Simulation summary

La2BC (No. 12) by r2SCAN+rVV10 => mean Bader basin volume (La) 32.4 Å³, mean Bader basin volume (B) 12.8 Å³, mean Bader basin volume (C) 17.4 Å³
FeRh6Zn (No. 123) by r2SCAN meta-GGA => mean Bader basin volume (Fe) 9.8 Å³, mean Bader basin volume (Rh) 14.7 Å³, mean Bader basin volume (Zn) 10.3 Å³